Calculated properties

compound & symmetry & theory & theoretical density [g cm⁻³] & avg. NN distance r$_{NN}$ [Å] & a-axis length [Å] & cell parameter along the c axis [Å] & ⟨d⟩ from the Sb site to its 4 NNs [Å] \\
\hline
CdInSbSe & R3m & r2SCAN & 5.519 & 2.712 & 4.517 & 21.87 & 2.786 \\